Computed values

Within HSE06, a hydrogen–vacancy defect pair (H_i–Va_O) in monoclinic ZrO2 (charge -2, spin 1/2, on the O site with 4 Zr at a mean 2.21 Å, about C1 symmetry, nucleus: Zr with 1 H at 1.98 Å and 6 O at 2.12 to 2.31 Å, 3.28 Å from the atom with the most spin) (remark: hardly checked against measurements for such a metal; the orbital term is left out, and may be large; the isotropic part lacks core polarization) is found to have an axial ⁹¹Zr hyperfine coupling b (A∥ = a + 2b) of -5.54 MHz.